Simulation summary

According to DFT (r2SCAN), Hf2Al6Si (C2/m, monoclinic) has an electronic DOS at the Fermi energy of 0.41 per eV per atom.